First-principles data

neodymium scandate (NdScO3) (P63cm, No. 185) / r2SCAN meta-GGA / formation energy: -3.72 eV/atom
MgZnS2 (Pna21) / B3LYP / formation energy: -1.39 eV/atom
ErOI (P4/nmm, No. 129) / HSE06+D3 / formation energy: -2.98 eV/atom
YRb3F6 (I4/mmm, No. 139) / r2SCAN0 / formation energy: -3.53 eV/atom
Sc4AsTe3 (P-3m1, No. 164) / r2SCAN+rVV10 / formation energy: -1.45 eV/atom
SnCu3 (Cmcm, No. 63) / r2SCAN meta-GGA / formation energy: 0.03 eV/atom [experiment: SnCu3 (ε): formation enthalpy -31 kJ/mol (298 K)]
Ti8C2N3 (C2/m, No. 12) / r2SCAN meta-GGA / formation energy: -1.32 eV/atom
PdK2S2 (Immm, No. 71) / HSE06 hybrid DFT / formation energy: -1.04 eV/atom